First-principles data

PBEsol + harmonic transition-state theory on rescaled r2SCAN geometries and vibrations gives P migration by the interstitial mechanism in Mo [Im-3m] (under 1 bar each of PH3 and H2, as if the solution stayed dilute and no compound formed) (remark: not checked against measurements; the barrier differs much at the rougher settings that chose the path) a log10 P (permeability in atoms/m/s, T = 100 °C) of -30.7, a log10 P (permeability in atoms/m/s, T = 400 °C) of -7.1 and a log10 P (permeability in atoms/m/s, T = 800 °C) of 4.0.